Simulation summary

compound, space group, case, theory, remark, result
monoclinic C3H6WN2O6, "P2_1/m, monoclinic", -, DD-RSH-CAM, -, calculated E_g 6.84 eV
cubic WO3, -, at 20 GPa, MS-B86bl, doubtful, directionally averaged hole effective mass (harmonic mean) 1.603 m_e
LaPdAl5, P4/mmm, -, BLYP, -, B_0 59 GPa
cubic HfFe2, "Fd-3m, cubic", -, PBEsol+DMFT, -, highest long-lived on-site d-electron moment in the paramagnetic (PM) phase 0.739 μ_B; maximum equal-time d-shell moment 1.934 μ_B; quasiparticle mass enhancement factor m*/m_b 1.894
monoclinic ordered BiSbTe1.5S1.5, "Pm, monoclinic", -, r2SCAN+rVV10, doubtful: the gap is so narrow that the bands may be inverted, electron effective mass m* 0.16 m_e
ZrTi2NbN4, R3m, -, SevenNet-0 (machine-learned potential), -, Hill shear modulus 95.35 GPa; E_Hill 255.7 GPa; stiffness matrix element C11 390.6 GPa; stiffness matrix element C12 190.6 GPa; stiffness matrix element C13 231.0 GPa; stiffness matrix element C33 328.8 GPa
trigonal TiTaNbMo6, "P312, trigonal", +0.75% biaxial strain in the (0001) plane, r2SCAN, -, volume per atom 16.3 Å^3/atom
triclinic PdPt3Si4, "P-1, triclinic", -3% uniaxial strain along [100], r2SCAN, -, volume per atom 14.8 Å^3/atom
tetragonal Gd2CoAl4Ge2, "I4/mmm, tetragonal", -, PBEsol+DMFT, -, highest long-lived on-site d-electron moment in the paramagnetic (PM) phase 0.027 μ_B; maximum equal-time d-shell moment 1.297 μ_B; quasiparticle mass enhancement factor m*/m_b 1.048
tetragonal Hf2Ni2GaBi, "P-4m2, tetragonal", on the lattice of Hf2Pt2GaBi, QSGW, -, calculated smallest direct gap 0.292 eV
C10H5Cl2NO2, P-1, at 3 GPa, GW (G0W0 from r2SCAN), -, calculated smallest direct gap 4.670 eV
monoclinic Fe3Ir8, "C2/m, monoclinic", +2.25% shear strain between [001] and [010], PBEsol, -, electronic density of states near the Fermi level (within about 0.4 eV) 1.056 states/eV per atom; spin polarisation in the vicinity of the Fermi level 1.08 %; maximum spin magnetic moment on a single atom 2.350 μ_B; strain-induced change in total energy 4.580 meV/atom; shear stress 4.949 GPa
PdPt2Si4, R-3m, -0.8% biaxial strain in the (0001) plane, r2SCAN, -, ε_zz (z normal to the (0001) plane) 0.488 %
rhombohedral Sr2BiSbO6, "R-3, rhombohedral", at 12 GPa, PBEsol, -, volume per atom 13.6 Å^3/atom
rhombohedral SrIn2CdCl6, "R3, rhombohedral", -, PBEsol, -, calculated density 3.598 g/cm³; mean NN distance 2.740 Å; cell length a 7.492 Å; c-axis lattice parameter 18.30 Å; Sr-site bond length averaged over the 6 nearest neighbours 2.852 Å
Ti3Ag3Au, Cmcm, Cmcm order with 56% unlike pairs, r2SCAN, doubtful: it includes the strain energy of another functional's geometry, formation energy per atom -0.13 eV/atom